Computed values

## Tl3AsS4 (Pnma)
LAK results
formation enthalpy: -0.48 eV/atom